Relaxed structures from a DFT study of these cases:
- a 2-atom Cu cluster on bare monoclinic WO3(001)
- a single Cu adatom on bare monoclinic WO3(001)
- a 3-atom Cu cluster on bare monoclinic WO3(001)
- a 4-atom Cu cluster on bare monoclinic WO3(001)
- a 5-atom Cu cluster on bare monoclinic WO3(001)
- a 6-atom Cu cluster on bare monoclinic WO3(001)

They can include metastable forms and reference structures, such as a clean host or a free molecule. Learned potentials proposed many of the starting structures, and made any amorphous part.

A slab (Cu3O96W32, net moment 1 μB), relaxed in r2SCAN+rVV10 with the first 64 atoms held:
131
Lattice="10.4162 0 0 -0.0416 10.4161 0 0 0 34.3" pbc="T T F"
O 4.424 1.112 2
O 9.318 1.441 2.007
O 9.612 6.32 2
O 4.089 6.649 2.007
W 4.149 1.048 3.661
W 9.276 1.123 3.662
O 8.126 4.812 3.746
O 2.88 4.854 3.699
W 4.048 6.331 3.662
W 9.336 6.256 3.661
O 2.897 10.02 3.746
O 8.067 10.062 3.699
O 2.665 2.281 3.782
O 5.56 5.126 3.781
O 7.852 7.489 3.782
O 0.332 10.335 3.781
O 7.857 2.3 4.171
O 0.109 2.528 4.24
O 5.28 2.56 4.194
O 0.368 5.108 4.168
O 2.628 7.508 4.171
O 5.297 7.736 4.24
O 0.051 7.768 4.194
O 5.555 10.316 4.168
W 1.564 3.659 4.407
W 6.673 3.763 4.408
W 6.751 8.867 4.407
W 1.444 8.971 4.408
O 9.296 0.739 5.964
O 3.805 1.02 5.976
O 4.067 5.947 5.964
O 8.992 6.228 5.976
O 1.916 3.687 6.095
O 6.723 4.072 6.104
O 7.103 8.895 6.095
O 1.494 9.28 6.104
W 4.214 0.994 7.665
W 9.344 1.102 7.664
O 0.459 2.131 7.727
O 5.624 2.179 7.666
O 8.207 2.538 7.728
O 0.05 4.708 7.725
W 9.402 6.202 7.665
W 4.115 6.31 7.664
O 5.646 7.339 7.727
O 0.395 7.387 7.666
O 2.978 7.746 7.728
O 5.237 9.916 7.725
O 3.039 2.491 8.233
O 5.211 4.751 8.222
O 2.626 5.152 8.223
O 8.226 7.699 8.233
O -0.018 9.959 8.222
O 7.813 10.36 8.223
W 1.601 3.622 8.293
W 6.707 3.694 8.293
O 7.883 5.107 8.284
W 6.788 8.83 8.293
W 1.478 8.902 8.293
O 2.654 10.315 8.284
O 4.554 1.029 9.857
O 9.432 1.367 9.868
O 9.741 6.237 9.857
O 4.203 6.575 9.868
O 6.733 3.255 9.979
O 1.2 3.585 9.993
O 1.503 8.458 9.976
O 6.372 8.789 9.984
W 9.443 0.9 11.548
W 4.147 0.98 11.549
O 3.06 4.723 11.538
W 4.224 6.126 11.549
W 9.327 6.199 11.548
O 8.231 9.923 11.499
O 2.733 2.143 11.608
O 8.315 4.678 11.605
O 5.741 5.097 11.632
O 7.912 7.354 11.595
O 3.086 9.879 11.595
O 0.512 10.299 11.628
O 7.984 2.105 12.117
O 5.3 2.487 12.127
O 0.489 5.123 12.113
O 2.748 7.303 12.111
O 0.068 7.695 12.125
O 5.682 10.339 12.112
O 0.147 2.43 12.211
W 6.811 3.516 12.179
W 1.527 3.616 12.165
O 5.321 7.647 12.205
W 1.585 8.721 12.18
W 6.716 8.825 12.181
O 9.357 0.439 13.681
O 3.832 0.902 13.713
O 8.997 6.161 13.716
O 4.192 5.739 13.757
O 1.996 3.638 13.862
O 6.858 3.901 13.877
O 7.162 8.822 13.867
O 1.659 9.079 13.88
W 9.525 0.901 15.346
O 0.485 2.11 15.291
W 4.187 0.922 15.402
W 9.36 6.156 15.403
W 4.245 6.057 15.452
O 5.604 2.139 15.589
O 8.297 2.309 15.586
O 0.214 4.773 15.572
O 5.62 7.31 15.638
O 0.361 7.362 15.625
O 5.413 9.972 15.646
O 3.036 7.463 15.752
O 3.044 2.286 16.032
W 1.613 3.542 16.016
O 0.217 10.014 16.045
O 5.419 4.759 16.128
O 8.112 4.936 16.119
O 8.236 7.512 16.083
O 2.895 10.129 16.126
W 6.867 3.485 16.151
O 2.836 4.941 16.157
W 1.628 8.7 16.198
W 6.777 8.734 16.175
O 8.054 10.219 16.176
O 1.076 3.273 17.669
O 6.906 3.117 17.809
Cu 8.509 0.499 17.902
O 1.564 8.454 17.87
O 6.51 8.746 17.854
Cu 10.178 2.147 18.338
Cu 8.797 1.367 19.953

A slab (Cu3O96W32, net moment 1 μB), relaxed in r2SCAN+rVV10 with the first 64 atoms held:
131
Lattice="10.4162 0 0 -0.0416 10.4161 0 0 0 34.3" pbc="T T F"
O 4.424 1.112 2
O 9.318 1.441 2.007
O 9.612 6.32 2
O 4.089 6.649 2.007
W 4.149 1.048 3.661
W 9.276 1.123 3.662
O 8.126 4.812 3.746
O 2.88 4.854 3.699
W 4.048 6.331 3.662
W 9.336 6.256 3.661
O 2.897 10.02 3.746
O 8.067 10.062 3.699
O 2.665 2.281 3.782
O 5.56 5.126 3.781
O 7.852 7.489 3.782
O 0.332 10.335 3.781
O 7.857 2.3 4.171
O 0.109 2.528 4.24
O 5.28 2.56 4.194
O 0.368 5.108 4.168
O 2.628 7.508 4.171
O 5.297 7.736 4.24
O 0.051 7.768 4.194
O 5.555 10.316 4.168
W 1.564 3.659 4.407
W 6.673 3.763 4.408
W 6.751 8.867 4.407
W 1.444 8.971 4.408
O 9.296 0.739 5.964
O 3.805 1.02 5.976
O 4.067 5.947 5.964
O 8.992 6.228 5.976
O 1.916 3.687 6.095
O 6.723 4.072 6.104
O 7.103 8.895 6.095
O 1.494 9.28 6.104
W 4.214 0.994 7.665
W 9.344 1.102 7.664
O 0.459 2.131 7.727
O 5.624 2.179 7.666
O 8.207 2.538 7.728
O 0.05 4.708 7.725
W 9.402 6.202 7.665
W 4.115 6.31 7.664
O 5.646 7.339 7.727
O 0.395 7.387 7.666
O 2.978 7.746 7.728
O 5.237 9.916 7.725
O 3.039 2.491 8.233
O 5.211 4.751 8.222
O 2.626 5.152 8.223
O 8.226 7.699 8.233
O -0.018 9.959 8.222
O 7.813 10.36 8.223
W 1.601 3.622 8.293
W 6.707 3.694 8.293
O 7.883 5.107 8.284
W 6.788 8.83 8.293
W 1.478 8.902 8.293
O 2.654 10.315 8.284
O 4.554 1.029 9.857
O 9.432 1.367 9.868
O 9.741 6.237 9.857
O 4.203 6.575 9.868
O 6.733 3.263 9.982
O 1.197 3.585 9.987
O 1.508 8.465 9.978
O 6.395 8.8 9.993
W 9.468 0.916 11.55
W 4.143 0.987 11.549
O 3.066 4.712 11.528
W 4.225 6.117 11.548
W 9.333 6.196 11.55
O 2.725 2.134 11.61
O 8.318 4.674 11.614
O 5.752 5.101 11.644
O 7.916 7.353 11.613
O 3.1 9.879 11.61
O 8.258 9.929 11.562
O 0.526 10.311 11.623
O 7.967 2.098 12.103
O 5.294 2.501 12.119
O 0.503 5.141 12.101
O 2.744 7.301 12.105
O 0.066 7.708 12.117
O 5.692 10.347 12.107
O 0.125 2.453 12.181
W 6.815 3.509 12.184
W 1.529 3.624 12.174
O 5.32 7.661 12.181
W 1.587 8.719 12.179
W 6.715 8.831 12.177
O 9.444 0.568 13.733
O 3.861 0.93 13.739
O 4.178 5.748 13.701
O 9.047 6.132 13.705
O 1.955 3.609 13.859
O 6.876 3.844 13.906
O 7.122 8.818 13.885
O 1.646 9.093 13.877
W 4.16 0.948 15.438
W 9.503 0.866 15.433
W 4.242 6.079 15.395
W 9.385 6.156 15.397
O 0.47 2.092 15.634
O 0.419 7.326 15.59
O 5.664 7.294 15.553
O 5.644 2.111 15.655
O 0.183 4.753 15.69
O 3.091 7.534 15.696
O 5.366 9.954 15.729
O 8.303 2.308 15.76
O 5.4 4.75 16.046
O 8.289 7.54 16.027
O 3.093 2.336 16.076
W 6.863 3.496 16.12
O 2.837 5.011 16.082
O 8.067 4.971 16.066
W 6.798 8.763 16.086
O 0.163 9.95 16.096
O 2.835 10.179 16.118
O 8.01 10.199 16.072
W 1.609 3.568 16.188
W 1.636 8.691 16.187
O 6.548 8.584 17.816
O 6.838 3.335 17.869
O 1.341 3.521 17.857
O 1.616 8.397 17.852
Cu 6.811 7.151 18.929
Cu 6.952 4.814 18.967
Cu 7.385 6.038 20.805

A slab (Cu3O96W32, net moment 1 μB), relaxed in r2SCAN+rVV10 with the first 64 atoms held:
131
Lattice="10.4162 0 0 -0.0416 10.4161 0 0 0 34.3" pbc="T T F"
O 4.424 1.112 2
O 9.318 1.441 2.007
O 9.612 6.32 2
O 4.089 6.649 2.007
W 4.149 1.048 3.661
W 9.276 1.123 3.662
O 8.126 4.812 3.746
O 2.88 4.854 3.699
W 4.048 6.331 3.662
W 9.336 6.256 3.661
O 2.897 10.02 3.746
O 8.067 10.062 3.699
O 2.665 2.281 3.782
O 5.56 5.126 3.781
O 7.852 7.489 3.782
O 0.332 10.335 3.781
O 7.857 2.3 4.171
O 0.109 2.528 4.24
O 5.28 2.56 4.194
O 0.368 5.108 4.168
O 2.628 7.508 4.171
O 5.297 7.736 4.24
O 0.051 7.768 4.194
O 5.555 10.316 4.168
W 1.564 3.659 4.407
W 6.673 3.763 4.408
W 6.751 8.867 4.407
W 1.444 8.971 4.408
O 9.296 0.739 5.964
O 3.805 1.02 5.976
O 4.067 5.947 5.964
O 8.992 6.228 5.976
O 1.916 3.687 6.095
O 6.723 4.072 6.104
O 7.103 8.895 6.095
O 1.494 9.28 6.104
W 4.214 0.994 7.665
W 9.344 1.102 7.664
O 0.459 2.131 7.727
O 5.624 2.179 7.666
O 8.207 2.538 7.728
O 0.05 4.708 7.725
W 9.402 6.202 7.665
W 4.115 6.31 7.664
O 5.646 7.339 7.727
O 0.395 7.387 7.666
O 2.978 7.746 7.728
O 5.237 9.916 7.725
O 3.039 2.491 8.233
O 5.211 4.751 8.222
O 2.626 5.152 8.223
O 8.226 7.699 8.233
O -0.018 9.959 8.222
O 7.813 10.36 8.223
W 1.601 3.622 8.293
W 6.707 3.694 8.293
O 7.883 5.107 8.284
W 6.788 8.83 8.293
W 1.478 8.902 8.293
O 2.654 10.315 8.284
O 4.554 1.029 9.857
O 9.432 1.367 9.868
O 9.741 6.237 9.857
O 4.203 6.575 9.868
O 6.739 3.257 9.978
O 1.218 3.59 9.994
O 1.506 8.476 9.983
O 6.394 8.791 9.989
W 4.235 6.128 11.549
O 8.258 9.925 11.544
W 9.451 0.921 11.55
W 4.16 0.984 11.552
O 2.735 2.146 11.642
O 3.076 4.718 11.58
O 8.332 4.672 11.612
O 5.76 5.103 11.617
W 9.347 6.188 11.551
O 7.923 7.346 11.633
O 3.089 9.887 11.627
O 0.521 10.31 11.667
O 7.975 2.098 12.107
O 5.299 2.5 12.117
O 0.51 5.141 12.102
O 2.746 7.304 12.095
O 0.071 7.707 12.119
O 5.692 10.348 12.09
O 0.132 2.457 12.176
W 6.814 3.523 12.177
W 1.537 3.615 12.196
O 5.319 7.66 12.183
W 1.588 8.722 12.189
W 6.726 8.825 12.178
O 9.424 0.583 13.72
O 3.887 0.921 13.725
O 4.245 5.775 13.728
O 9.065 6.124 13.746
O 1.903 3.607 13.909
O 6.867 3.9 13.874
O 7.13 8.839 13.869
O 1.663 9.017 13.914
W 9.422 0.873 15.419
W 4.21 0.958 15.419
W 4.307 6.078 15.425
W 9.343 6.141 15.448
O 5.677 2.099 15.594
O 8.346 2.368 15.631
O 5.709 7.278 15.64
O 0.161 4.704 15.74
O 0.459 7.243 15.702
O 3.139 7.556 15.748
O 5.333 9.941 15.744
O 0.517 2.03 15.78
O 3.131 2.385 16.042
O 8.317 7.582 16.048
O 0.144 9.87 15.998
O 5.381 4.719 16.108
O 8.043 5 16.135
O 2.828 5.059 16.069
W 1.647 8.627 16.142
O 2.773 10.241 16.094
O 7.993 10.263 16.09
W 6.863 3.492 16.184
W 1.644 3.626 16.176
W 6.797 8.762 16.198
Cu 1.304 0.839 17.174
O 6.882 3.169 17.841
O 1.46 3.566 17.914
O 1.646 8.514 17.888
O 6.566 8.699 17.869
Cu 1.505 2.011 19.096
Cu 1.582 10.086 19.084

A slab (Cu3O96W32), relaxed in r2SCAN+rVV10 with the first 64 atoms held:
131
Lattice="10.4162 0 0 -0.0416 10.4161 0 0 0 34.3" pbc="T T F"
O 4.424 1.112 2
O 9.318 1.441 2.007
O 9.612 6.32 2
O 4.089 6.649 2.007
W 4.149 1.048 3.661
W 9.276 1.123 3.662
O 8.126 4.812 3.746
O 2.88 4.854 3.699
W 4.048 6.331 3.662
W 9.336 6.256 3.661
O 2.897 10.02 3.746
O 8.067 10.062 3.699
O 2.665 2.281 3.782
O 5.56 5.126 3.781
O 7.852 7.489 3.782
O 0.332 10.335 3.781
O 7.857 2.3 4.171
O 0.109 2.528 4.24
O 5.28 2.56 4.194
O 0.368 5.108 4.168
O 2.628 7.508 4.171
O 5.297 7.736 4.24
O 0.051 7.768 4.194
O 5.555 10.316 4.168
W 1.564 3.659 4.407
W 6.673 3.763 4.408
W 6.751 8.867 4.407
W 1.444 8.971 4.408
O 9.296 0.739 5.964
O 3.805 1.02 5.976
O 4.067 5.947 5.964
O 8.992 6.228 5.976
O 1.916 3.687 6.095
O 6.723 4.072 6.104
O 7.103 8.895 6.095
O 1.494 9.28 6.104
W 4.214 0.994 7.665
W 9.344 1.102 7.664
O 0.459 2.131 7.727
O 5.624 2.179 7.666
O 8.207 2.538 7.728
O 0.05 4.708 7.725
W 9.402 6.202 7.665
W 4.115 6.31 7.664
O 5.646 7.339 7.727
O 0.395 7.387 7.666
O 2.978 7.746 7.728
O 5.237 9.916 7.725
O 3.039 2.491 8.233
O 5.211 4.751 8.222
O 2.626 5.152 8.223
O 8.226 7.699 8.233
O -0.018 9.959 8.222
O 7.813 10.36 8.223
W 1.601 3.622 8.293
W 6.707 3.694 8.293
O 7.883 5.107 8.284
W 6.788 8.83 8.293
W 1.478 8.902 8.293
O 2.654 10.315 8.284
O 4.554 1.029 9.857
O 9.432 1.367 9.868
O 9.741 6.237 9.857
O 4.203 6.575 9.868
O 6.745 3.269 9.983
O 1.23 3.594 10
O 1.513 8.488 9.99
O 6.404 8.795 9.994
W 4.205 1.018 11.556
W 9.451 0.983 11.558
O 3.053 4.735 11.631
O 5.709 5.072 11.646
W 4.234 6.191 11.557
W 9.388 6.222 11.555
O 7.917 7.342 11.65
O 8.236 9.945 11.591
O 2.728 2.14 11.662
O 8.307 4.697 11.661
O 3.067 9.909 11.678
O 0.473 10.278 11.694
O 7.963 2.103 12.109
O 5.311 2.484 12.104
O 0.465 5.1 12.12
O 2.733 7.306 12.102
O 0.084 7.688 12.112
O 5.649 10.307 12.109
O 0.142 2.441 12.17
W 1.584 3.626 12.196
W 6.834 3.575 12.182
O 5.327 7.644 12.173
W 1.608 8.773 12.189
W 6.775 8.836 12.181
O 9.404 0.598 13.749
O 3.88 0.957 13.754
O 4.239 5.785 13.766
O 9.045 6.156 13.779
O 1.896 3.609 13.935
O 6.852 3.886 13.905
O 7.12 8.827 13.897
O 1.651 9.011 13.939
W 9.43 0.874 15.439
W 4.201 0.975 15.436
W 4.305 6.075 15.453
W 9.329 6.162 15.469
O 5.694 2.075 15.639
O 8.364 2.393 15.666
O 0.132 4.703 15.731
O 0.465 7.23 15.727
O 5.714 7.26 15.677
O 5.314 9.925 15.724
O 0.523 2.027 15.765
O 3.154 7.582 15.753
O 3.144 2.416 16.044
O 0.124 9.865 15.99
W 1.628 3.639 16.138
O 5.36 4.696 16.111
O 2.8 5.092 16.091
O 8.327 7.613 16.066
W 1.648 8.634 16.113
O 2.764 10.264 16.104
O 7.972 10.286 16.109
W 6.871 3.492 16.179
O 8.022 5.023 16.153
W 6.783 8.785 16.179
Cu 1.347 0.856 17.169
O 6.883 3.188 17.842
O 1.427 3.552 17.878
O 1.638 8.546 17.864
O 6.547 8.724 17.851
Cu 1.45 2.027 19.092
Cu 1.539 10.092 19.083

A slab (Cu3O96W32, net moment 0.1 μB), relaxed in r2SCAN+rVV10 with the first 64 atoms held:
131
Lattice="10.4162 0 0 -0.0416 10.4161 0 0 0 34.3" pbc="T T F"
O 4.424 1.112 2
O 9.318 1.441 2.007
O 9.612 6.32 2
O 4.089 6.649 2.007
W 4.149 1.048 3.661
W 9.276 1.123 3.662
O 8.126 4.812 3.746
O 2.88 4.854 3.699
W 4.048 6.331 3.662
W 9.336 6.256 3.661
O 2.897 10.02 3.746
O 8.067 10.062 3.699
O 2.665 2.281 3.782
O 5.56 5.126 3.781
O 7.852 7.489 3.782
O 0.332 10.335 3.781
O 7.857 2.3 4.171
O 0.109 2.528 4.24
O 5.28 2.56 4.194
O 0.368 5.108 4.168
O 2.628 7.508 4.171
O 5.297 7.736 4.24
O 0.051 7.768 4.194
O 5.555 10.316 4.168
W 1.564 3.659 4.407
W 6.673 3.763 4.408
W 6.751 8.867 4.407
W 1.444 8.971 4.408
O 9.296 0.739 5.964
O 3.805 1.02 5.976
O 4.067 5.947 5.964
O 8.992 6.228 5.976
O 1.916 3.687 6.095
O 6.723 4.072 6.104
O 7.103 8.895 6.095
O 1.494 9.28 6.104
W 4.214 0.994 7.665
W 9.344 1.102 7.664
O 0.459 2.131 7.727
O 5.624 2.179 7.666
O 8.207 2.538 7.728
O 0.05 4.708 7.725
W 9.402 6.202 7.665
W 4.115 6.31 7.664
O 5.646 7.339 7.727
O 0.395 7.387 7.666
O 2.978 7.746 7.728
O 5.237 9.916 7.725
O 3.039 2.491 8.233
O 5.211 4.751 8.222
O 2.626 5.152 8.223
O 8.226 7.699 8.233
O -0.018 9.959 8.222
O 7.813 10.36 8.223
W 1.601 3.622 8.293
W 6.707 3.694 8.293
O 7.883 5.107 8.284
W 6.788 8.83 8.293
W 1.478 8.902 8.293
O 2.654 10.315 8.284
O 4.554 1.029 9.857
O 9.432 1.367 9.868
O 9.741 6.237 9.857
O 4.203 6.575 9.868
O 6.742 3.267 9.983
O 1.214 3.587 9.999
O 1.513 8.47 9.98
O 6.386 8.79 9.989
O 8.212 9.941 11.542
W 4.195 1.01 11.554
W 9.44 0.955 11.555
O 2.729 2.139 11.633
O 3.041 4.737 11.586
W 4.221 6.181 11.557
W 9.375 6.228 11.554
O 7.911 7.348 11.623
O 3.067 9.903 11.642
O 8.296 4.701 11.651
O 5.696 5.066 11.656
O 0.468 10.268 11.653
O 7.971 2.106 12.119
O 5.314 2.473 12.113
O 0.454 5.084 12.123
O 2.738 7.305 12.113
O 0.084 7.68 12.11
O 5.644 10.301 12.122
O 0.153 2.418 12.199
W 1.57 3.618 12.164
W 6.832 3.567 12.181
O 5.33 7.634 12.193
W 1.607 8.772 12.186
W 6.761 8.829 12.185
O 9.35 0.458 13.708
O 3.839 0.926 13.745
O 9.009 6.189 13.748
O 4.192 5.768 13.794
O 1.982 3.632 13.891
O 6.846 3.895 13.901
O 7.149 8.825 13.894
O 1.646 9.069 13.906
O 0.522 2.065 15.338
W 4.194 0.93 15.425
W 9.53 0.907 15.365
W 9.369 6.162 15.427
W 4.254 6.075 15.482
O 5.643 2.101 15.625
O 8.338 2.36 15.583
O 0.184 4.738 15.561
O 0.402 7.315 15.684
O 5.659 7.282 15.691
O 5.379 9.938 15.652
O 3.075 7.513 15.758
O 3.091 2.341 16.037
W 1.632 3.561 15.999
O 0.175 9.966 16.048
W 6.88 3.492 16.136
O 5.392 4.726 16.126
O 8.082 4.983 16.144
O 8.278 7.567 16.081
O 2.859 10.177 16.146
O 2.807 4.992 16.178
W 1.632 8.714 16.198
W 6.794 8.752 16.169
O 8.016 10.28 16.192
O 1.082 3.278 17.647
O 6.928 3.119 17.796
Cu 8.457 0.568 17.924
O 1.586 8.476 17.873
O 6.536 8.767 17.851
Cu 10.183 2.174 18.347
Cu 8.871 1.334 19.999

A slab (Cu3O96W32, net moment 0.1 μB), relaxed in r2SCAN+rVV10 with the first 64 atoms held:
131
Lattice="10.4162 0 0 -0.0416 10.4161 0 0 0 34.3" pbc="T T F"
O 4.424 1.112 2
O 9.318 1.441 2.007
O 9.612 6.32 2
O 4.089 6.649 2.007
W 4.149 1.048 3.661
W 9.276 1.123 3.662
O 8.126 4.812 3.746
O 2.88 4.854 3.699
W 4.048 6.331 3.662
W 9.336 6.256 3.661
O 2.897 10.02 3.746
O 8.067 10.062 3.699
O 2.665 2.281 3.782
O 5.56 5.126 3.781
O 7.852 7.489 3.782
O 0.332 10.335 3.781
O 7.857 2.3 4.171
O 0.109 2.528 4.24
O 5.28 2.56 4.194
O 0.368 5.108 4.168
O 2.628 7.508 4.171
O 5.297 7.736 4.24
O 0.051 7.768 4.194
O 5.555 10.316 4.168
W 1.564 3.659 4.407
W 6.673 3.763 4.408
W 6.751 8.867 4.407
W 1.444 8.971 4.408
O 9.296 0.739 5.964
O 3.805 1.02 5.976
O 4.067 5.947 5.964
O 8.992 6.228 5.976
O 1.916 3.687 6.095
O 6.723 4.072 6.104
O 7.103 8.895 6.095
O 1.494 9.28 6.104
W 4.214 0.994 7.665
W 9.344 1.102 7.664
O 0.459 2.131 7.727
O 5.624 2.179 7.666
O 8.207 2.538 7.728
O 0.05 4.708 7.725
W 9.402 6.202 7.665
W 4.115 6.31 7.664
O 5.646 7.339 7.727
O 0.395 7.387 7.666
O 2.978 7.746 7.728
O 5.237 9.916 7.725
O 3.039 2.491 8.233
O 5.211 4.751 8.222
O 2.626 5.152 8.223
O 8.226 7.699 8.233
O -0.018 9.959 8.222
O 7.813 10.36 8.223
W 1.601 3.622 8.293
W 6.707 3.694 8.293
O 7.883 5.107 8.284
W 6.788 8.83 8.293
W 1.478 8.902 8.293
O 2.654 10.315 8.284
O 4.554 1.029 9.857
O 9.432 1.367 9.868
O 9.741 6.237 9.857
O 4.203 6.575 9.868
O 6.742 3.276 9.987
O 1.211 3.586 9.99
O 1.515 8.478 9.981
O 6.41 8.801 9.998
W 4.194 1.015 11.555
W 9.462 0.979 11.559
O 2.726 2.132 11.638
O 3.048 4.732 11.576
W 4.221 6.181 11.558
W 9.387 6.225 11.557
O 7.914 7.349 11.643
O 8.239 9.945 11.613
O 8.297 4.698 11.667
O 5.706 5.071 11.674
O 3.078 9.905 11.661
O 0.48 10.282 11.653
O 7.96 2.102 12.109
O 5.311 2.484 12.109
O 0.465 5.102 12.111
O 2.734 7.309 12.106
O 0.081 7.693 12.103
O 5.654 10.308 12.119
O 0.137 2.439 12.172
W 1.582 3.627 12.182
W 6.835 3.566 12.188
O 5.331 7.648 12.173
W 1.606 8.777 12.187
W 6.766 8.834 12.18
O 4.17 5.773 13.734
O 9.058 6.16 13.738
O 9.447 0.588 13.771
O 3.862 0.961 13.775
O 1.941 3.605 13.889
O 6.861 3.84 13.933
O 7.11 8.817 13.914
O 1.631 9.082 13.906
W 4.245 6.09 15.42
W 9.377 6.169 15.425
W 9.507 0.873 15.463
W 4.152 0.964 15.467
O 5.675 7.28 15.597
O 0.478 2.079 15.696
O 5.656 2.088 15.72
O 0.161 4.736 15.693
O 0.436 7.3 15.663
O 3.107 7.567 15.712
O 5.347 9.943 15.72
O 8.316 2.345 15.753
O 5.378 4.729 16.041
O 8.305 7.584 16.023
O 3.102 2.373 16.083
W 6.866 3.503 16.11
O 2.817 5.047 16.109
O 8.045 5.008 16.088
W 6.798 8.787 16.073
O 0.147 9.927 16.1
O 2.819 10.208 16.145
O 7.991 10.241 16.104
W 1.605 3.593 16.191
W 1.641 8.696 16.196
O 6.548 8.594 17.804
O 6.852 3.37 17.863
O 1.346 3.547 17.863
O 1.633 8.424 17.866
Cu 6.731 7.172 18.947
Cu 6.876 4.828 18.994
Cu 7.116 6.052 20.873

A slab (Cu3O96W32), relaxed in PBEsol with the first 64 atoms held:
131
Lattice="10.4162 0 0 -0.0416 10.4161 0 0 0 34.3" pbc="T T F"
O 4.424 1.112 2
O 9.318 1.441 2.007
O 9.612 6.32 2
O 4.089 6.649 2.007
W 4.149 1.048 3.661
W 9.276 1.123 3.662
O 8.126 4.812 3.746
O 2.88 4.854 3.699
W 4.048 6.331 3.662
W 9.336 6.256 3.661
O 2.897 10.02 3.746
O 8.067 10.062 3.699
O 2.665 2.281 3.782
O 5.56 5.126 3.781
O 7.852 7.489 3.782
O 0.332 10.335 3.781
O 7.857 2.3 4.171
O 0.109 2.528 4.24
O 5.28 2.56 4.194
O 0.368 5.108 4.168
O 2.628 7.508 4.171
O 5.297 7.736 4.24
O 0.051 7.768 4.194
O 5.555 10.316 4.168
W 1.564 3.659 4.407
W 6.673 3.763 4.408
W 6.751 8.867 4.407
W 1.444 8.971 4.408
O 9.296 0.739 5.964
O 3.805 1.02 5.976
O 4.067 5.947 5.964
O 8.992 6.228 5.976
O 1.916 3.687 6.095
O 6.723 4.072 6.104
O 7.103 8.895 6.095
O 1.494 9.28 6.104
W 4.214 0.994 7.665
W 9.344 1.102 7.664
O 0.459 2.131 7.727
O 5.624 2.179 7.666
O 8.207 2.538 7.728
O 0.05 4.708 7.725
W 9.402 6.202 7.665
W 4.115 6.31 7.664
O 5.646 7.339 7.727
O 0.395 7.387 7.666
O 2.978 7.746 7.728
O 5.237 9.916 7.725
O 3.039 2.491 8.233
O 5.211 4.751 8.222
O 2.626 5.152 8.223
O 8.226 7.699 8.233
O -0.018 9.959 8.222
O 7.813 10.36 8.223
W 1.601 3.622 8.293
W 6.707 3.694 8.293
O 7.883 5.107 8.284
W 6.788 8.83 8.293
W 1.478 8.902 8.293
O 2.654 10.315 8.284
O 4.554 1.029 9.857
O 9.432 1.367 9.868
O 9.741 6.237 9.857
O 4.203 6.575 9.868
O 6.737 3.3 9.998
O 1.234 3.579 10.001
O 1.505 8.513 10
O 6.443 8.803 10.011
W 4.23 1.004 11.57
W 9.438 1.031 11.576
O 3.034 4.756 11.592
W 4.201 6.22 11.579
W 9.418 6.204 11.569
O 2.751 2.151 11.691
O 8.285 4.712 11.681
O 5.693 5.071 11.725
O 7.938 7.36 11.687
O 3.056 9.934 11.688
O 8.249 9.967 11.668
O 0.456 10.295 11.705
O 7.961 2.12 12.079
O 5.325 2.476 12.113
O 0.462 5.094 12.093
O 2.737 7.356 12.095
O 0.094 7.685 12.113
O 5.65 10.298 12.102
O 0.147 2.448 12.167
W 1.617 3.616 12.196
W 6.817 3.599 12.206
O 5.349 7.65 12.166
W 1.576 8.821 12.186
W 6.804 8.821 12.188
O 4.14 5.804 13.687
O 3.893 0.969 13.793
O 9.07 6.125 13.755
O 9.446 0.715 13.887
O 1.903 3.631 13.925
O 7.114 8.842 13.933
O 1.581 9.119 13.933
O 6.91 3.768 13.964
W 4.261 6.138 15.384
W 9.371 6.175 15.449
O 3.119 7.664 15.39
W 4.174 0.979 15.491
O 5.703 7.293 15.535
W 9.526 0.892 15.597
O 0.416 7.34 15.587
O 5.354 9.954 15.711
O 0.478 2.123 15.842
O 5.672 2.071 15.769
O 5.342 4.69 15.833
O 0.154 4.769 15.807
O 8.314 2.328 16.066
O 3.115 2.419 16.082
O 8.027 4.997 16.101
O 2.779 5.156 16.118
O 8.296 7.57 16.067
W 1.689 8.687 16.067
W 6.805 8.793 16.085
W 6.862 3.517 16.184
W 1.63 3.631 16.242
O 0.197 9.934 16.201
O 2.827 10.223 16.183
O 8.025 10.218 16.162
O 1.941 8.029 17.681
O 6.465 8.611 17.807
O 1.478 3.63 17.937
O 6.493 3.637 17.898
Cu 3.233 6.591 18.043
Cu 5.112 5.072 18.111
Cu 5.349 7.331 18.496
